formula, functional, work of separation [J/m^2], metal–substrate work of adhesion W_a (not exceeding 2σ_metal) [J/m^2], equilibrium contact angle [degrees], interface distance d_int [Å]
gold(111) on top of B-terminated ditungsten boride (001), r2SCAN+rVV10, 2.54, 2.45, 0, 1.76